First-principles data

With hybrid DFT (HSE06), we obtain for the (010) surface of La3Rh4Ga2 (C2/m) (8.4 Å film) a work function of 3.1 eV.
With hybrid DFT (HSE06), we obtain for a (110)-oriented film of TiAg₂Al (thickness ≈ 8 Å, Nb substituted for the outermost Ti) a work function of 4.3 eV.
With DFT (r2SCAN), we obtain for a (110)-oriented Zr₂Ti₂CrN₅ surface (I4/mmm, tetragonal) (4.4 Å thick) a work function of 2.3 eV.
Calculations on a (110)-oriented film of Ru₃Ir₂NiAl₂ (around 8 Å in thickness, indices relative to the ordered structure's axes, outermost Al exchanged for Ga) with DFT-PBEsol yield a work function of 5.1 eV.
Calculations on the (101) surface of Sc3SnO (P4/mbm) (12.7 Å film) with r2SCAN+rVV10 yield a work function of 3.0 eV.
With hybrid DFT (HSE06), we obtain for a (010)-oriented film of La₅RuSn₂ (thickness t ≈ 12 Å (ordered-cell indices)) a work function of 2.8 eV.
Calculations on a (101̄0)-oriented PdF₃ surface (P321, trigonal) (15.6 Å thick) with DFT-PBEsol yield a work function of 8.0 eV.
Calculations on a (010)-oriented PdAu₄Al surface (Amm2, orthorhombic) (4.0 Å thick) with N12 yield a work function of 4.6 eV.
Calculations on a (100)-oriented CoGa₂ surface (I4/mmm, tetragonal) (5.9 Å thick) with DFT-PBEsol yield a work function of 4.6 eV.
Calculations on a (001)-oriented RuPt₂ surface (I4/mmm, tetragonal) (17.5 Å thick) with HISS yield a work function of 5.4 eV.
With DFT (LDA), we obtain for a two-dimensional crystal of VSb₃Se₈ (R3̄m, rhombohedral) (1 monolayer) a work function of 5.5 eV.
Calculations on a (001)-oriented Ta₂Pd surface (P4/nmm, tetragonal) (9.3 Å thick) with MS1 yield a work function of 4.2 eV.